Compound	Symmetry	Case	Method	Remark	Result
the gas-phase dissociation Ta(tBu)F4 → Ta(tBu)F3 + F	-	-	r2SCAN-D4//ωB97X-D3(BJ)	not checked against measurements	bond dissociation energy (BDE) at 0 K 6.17 eV
monoclinic ZrO2	P21/c	F on O's site next to interstitial F, in its lowest form at each charge	DFT-HSE06	the supercell may bias an open shell's anisotropy; not checked against measurements	∂E^f/∂ε$_{biax}$, (001) plane, tensile ε > 0, q = -1, E$_F$ = VBM -45 meV/%; ∂E$_{form}$/∂ε for [100] uniaxial loading with free lateral relaxation, tensile strain positive, charge -1, Fermi energy at the VBM 5 meV/%
Ta	Im-3m	in biaxial tension in (110), equal strains in the plane, free along its normal	DFT-r2SCAN	not checked against measurements; approximate; only a few wavevectors were tested	soft-phonon-limited theoretical strength (true stress) 11.5 GPa; biaxial engineering strain at first instability 6.8 %
clean (10-10) face of GaN	-	reaction Ge (adatom) + Ga (top layer) → Ge (top layer) + Ga (adatom) (an adatom's exchange into the top layer), 1.32 nm² cell	rev-vdW-DF2//r2SCAN+rVV10	not checked against measurements	reaction energy, E(products) − E(reactants) -0.63 eV
the gas-phase reaction Ru(cyclo[CHCHCHCHN])(EtCp) + Si(OH)(NH2)3 → Ru(cyclo[CHCHCHCHN])(OSi(NH2)3) + EtCpH	-	second reactant: a molecular model of a silanol on nitride; surface modeled: silicon nitride; EtCpH: 1-ethylcyclopentadiene	ωB97X-D3(BJ)	another of the model's groups binds in the highest saddle, which may lie too low	entropy of the singlet transition state relative to the separated reactants at 298 K and 1 bar -211.7 J/(mol K); ZPE(TS) − ΣZPE(isolated reactants) for the singlet path -7.6 kJ mol⁻¹
zinc-blende GeSi	F-43m	Zn on Ge's site, ordered model, charge -2, no free-carrier scattering	PBEsol (partly with r2SCAN force constants) + T-matrix and Boltzmann transport	the same calculation in r2SCAN missed its lab check on dopants that give free carriers; the real, disordered material conducts heat much less well	n$_{defect}$ for a 10% reduction in κ$_L$ at room temperature 1.9e+19 per cm³; n$_{defect}$ for a 50% reduction in κ$_L$ at room temperature 3.1e+20 per cm³
gas-phase reaction GeMe3 → GeMe2 + Me	-	-	a collision-limit estimate on ωB97M(2)//PBE0-D3(BJ)	not checked against measurements; a structure keeps a stray imaginary mode	common logarithm of an upper bound on the high-pressure-limit rate constant in s⁻¹ at 200 °C -5.1; common logarithm of an upper bound on the high-pressure-limit rate constant in s⁻¹ at 300 °C -1.1; common logarithm of an upper bound on the high-pressure-limit rate constant in s⁻¹ at 400 °C 1.7
rocksalt AlN co-doped with 4.17% Ca on the cation sublattice and 4.17% O on the anion sublattice	-	stress-free, one quasi-random Al46Ca2N46O2 cell	r2SCAN+rVV10	not checked against measurements	a lattice parameter 4.073 Å
cubic diamond (C)	-	native carbon interstitial neighboring the hydrogen interstitial, charge 0, spin 1/2, about Cs symmetry, nucleus: C with 3 C at 1.32 to 1.42 Å, part of the defect and with the most spin	PBEsol on HSE06 geometries	-	A$_{iso}$(¹³C) 53.4 MHz; b(¹³C) (where A∥ = a + 2b) 73.3 MHz; integrated spin magnetization in the atom's Voronoi volume 0.608 electrons
polar orthorhombic (Pca2_1) HfO$_2$, Si on 6.25% of cation sites, uncompensated O vacancies on 1.56% of O sites	-	stress-free, one quasi-random Hf30Si2O63 cell, uniform polarization reversal through the tetragonal structure	r2SCAN+rVV10	this method missed its lab check; the tetragonal structure is distorted; real films switch at far lower fields	forward-switching intrinsic E$_c$, from the steepest gradient of the energy–polarization path 12.0 MV/cm; E$_c$,int from the path's maximum slope, backward direction 8.9 MV/cm
amorphous oxide with a metal composition of In:Ga:Zn = 10:1:1	-	O atom (bonded to 4 In; 3.82 Å from the defect) at an O vacancy holding one H (charge +1; as H on metal; the missing O was bonded to 3 In; nearest metals In at 2.1 Å, In at 2.2 Å, In at 2.3 Å, In at 3.5 Å and In at 3.8 Å)	DFT-r2SCAN	not checked against measurements; a learned potential made the glass; without the cell's charged background, about 0.2 eV higher per unit of positive charge; with the core hole its sign may differ	initial-state O 1s core-level binding energy shift relative to the O average in the defect-free film 0.47 eV; O 1s binding energy shift without final-state effects, relative to the same atom in the absence of the defect 0.05 eV
F-covered Nb(110) (7.3 F atoms per nm² on the terrace)	-	etch step *NbOF2 + *F → NbOF3(g) (the Nb is an adatom, and takes F from the terrace), 1.23 nm² cell	RPBE//r2SCAN+rVV10	not checked against measurements	reaction energy including product desorption 1.30 eV; ΔE$_r$ for forming the adsorbed products, before they desorb 0.30 eV; ΔE$_{des}$ of the gaseous product 1.01 eV; reaction energy, final state the adsorbed product in its most stable form found -0.04 eV; E$_{des}$ of the product from its lowest-energy adsorbed state found 1.35 eV
OH-terminated amorphous HfO$_2$ (6.7 OH nm⁻²)	-	inhibitor layer of pinacolborane (bound by HBpin + H* → BC6H12O2* + H2), 1.19 nm² cell	optB88-vdW//r2SCAN+rVV10	r2SCAN+rVV10 missed its lab check on layers' densities and losses; one patch of a glass that a learned potential made; sensitive to the site	stepwise reaction energy per added molecule for a coverage increase from 0 to 0.8 molecules/nm² -1.89 eV; stepwise reaction energy per added molecule for a coverage increase from 0.8 to 1.7 molecules/nm² -1.76 eV; stepwise reaction energy per added molecule for a coverage increase from 1.7 to 2.5 molecules/nm² -1.58 eV
Heusler SnNi$_2$Mg	-	-	DFT-HSE06	not checked against measurements	combined area of the spin-up and spin-down Fermi surfaces 37.4 Å⁻²; ⟨v$_F$⟩ 9.77 ×10⁵ m/s; DOS at E$_F$ 0.342 states/(eV atom)
gaseous FeOF2	-	name: difluorooxoiron	r2SCAN-D4//ωB97X-D3(BJ)	not checked against measurements; a ground state's spin is unsure	adiabatic ionization energy (AIE) 11.23 eV
Ru	P6$_3$/mmc	magnesium on a ruthenium site at an I1-type (0001) stacking fault	RPBE on r2SCAN geometries	not checked against measurements; the reference site may not be converged	E$_{seg}$ at the site nearest the fault plane, negative for binding -0.341 eV